DFT results

Formula  Symmetry  Theory  Remark  Formation energy referenced to the C2/m phases of In2Si2O7 and Lu2Si2O7 [meV atom⁻¹]
monoclinic InLuSi2O7  #5  HSE06 hybrid DFT  doubtful: it includes the strain energy of another functional's geometry  5.465